ZrN (Fm-3m), (210)-oriented surface, 15.4 Å slab, relaxed in the 1×1 cell, cut between atomic planes 1.03 Å apart, with Zr and N outermost on both sides by r2SCAN (remark: r2SCAN probably overstates the clean faces' magnetism) => workfunction 2.30 eV; vs lab value: ZrN (Fm-3m): work function = 3.9 eV
hydroxylated monoclinic HfO2(001) surface (7.6 bridging OH/nm²), N atom (in C2H6HfN; bonded to 2 C and Hf) of the adsorbed product of the step O-H* + (O)2Hf(NMe2)2* → (O)3Hf(NMe2)* + HNMe2 (earlier: Hf(NMe2)4 binds at O-H and loses NMe2 as HNMe2, then the grafted group loses NMe2 as HNMe2 to another O-H), coverage 0.95 per nm² by r2SCAN ΔSCF on r2SCAN+rVV10 geometries (remark: not checked against measurements; the product may have lower forms) => N 1s binding energy minus that of N bonded to 2 C and one Hf in Hf(NMe2)4 gas -0.61 eV, N 1s binding-energy shift excluding final-state relaxation (reference: N bonded to 2 C and Hf in the gas-phase Hf(NMe2)4 precursor) 0.20 eV, N 1s BE shift, final-state part (ref. N bonded to 2 C and Hf in TDMAH gas) -0.81 eV
reaction AlCl3* + CuCl* → AlCl4* + Cu* on Al/Cu-terminated θ-CuAl2(101) by harmonic transition-state theory on rev-vdW-DF2 (remark: this method missed its lab check on barriers) => log₁₀(k_1/s⁻¹), forward step, per site with θ = 1 for each adsorbed reactant, T = 200 °C 6.9, log₁₀(k_1/s⁻¹), forward step, per site with θ = 1 for each adsorbed reactant, T = 300 °C 7.8, log₁₀(k_1/s⁻¹), forward step, per site with θ = 1 for each adsorbed reactant, T = 400 °C 8.4, log10 of the reverse rate constant in s⁻¹ at 300 °C, per site at unit coverages 11.4
OH adsorbate on the W-terminated face of bare WC(0001), coverage 1.14 per nm², intact by r2SCAN+rVV10 (remark: at best metastable, as a reacted form is lower in r2SCAN+rVV10) => energy cost of deforming the surface to its adsorbed geometry 0.08 eV, E_def(adsorbate) 0.01 eV, interaction energy between the distorted adsorbate and distorted surface -4.96 eV, nonlocal dispersion component of E_ads -0.16 eV, ΔZPVE upon adsorption 0.15 eV, highest-frequency harmonic mode of the adsorbate 3795 1/cm